1. SmCu3Fe4O12 (Im-3): r2SCAN+U (remark: 4f moments left out) net magnetic moment 0.00 μB/atom
2. Ag2CdSnTe3S (P1): r2SCAN formation energy -0.30 eV/atom
3. Cs2CdSnO4 (I-4): r2SCAN formation energy -1.58 eV/atom
4. BaSr2O3 (barium strontium oxide) (P-3m1): r2SCANh (remark: without LO-TO splitting) highest zone-center phonon frequency 439 cm-1
5. ferrous selenate (Cmcm): r2SCAN+U formation energy -1.11 eV/atom
6. rhombohedral molybdenum(IV) sulfide: HSE06 theoretical band gap 1.41 eV
7. Sc2NiSi (scandium nickel silicide) (Amm2): r2SCAN+rVV10 width of the hyperbolic range of photon energy 0.33 eV, chroma C* 6, lightness L* 77, redness a* 3, yellowness b* 5, least plasma energy over polarisations 1.38 eV
8. erbium vanadate (I41/amd): HSE06 (remark: 4f levels left out) theoretical band gap 4.48 eV